Computed values

Crystal	Symmetry	System	Method	Calculated Eg [eV]
Na2YScS4	P-3m1	-	HSE03	2.7
YGe3	Cmcm	+1.6% biaxial strain in the (010) plane	GGA-PBEsol	0.0
SrInO3	Pm-3m	-	HSE	0.0
TaV2Ge6	C222	-	PBEsol+DMFT	0.0